Simulation summary

KCaBi (Pnma); an optimally tuned hybrid (PBE-based, with a spin-orbit correction); calculated lowest direct band gap minus fundamental band gap from the optimally tuned hybrid 0.00 eV
CuPt-ordered Ga0.5Al0.5As; an optimally tuned hybrid (PBE-based, with a spin-orbit correction); calculated lowest direct band gap minus fundamental band gap from the optimally tuned hybrid 0.00 eV